Computed values

r2SCAN+rVV10 gives SrNiSi (P4/nmm) a D_calc of 4.18 g cm⁻³, a ΔE vs. competing phases of 40 meV/atom, an atomisation energy per atom of 4.40 eV per atom and a N(EF) of 0.54 per eV per atom.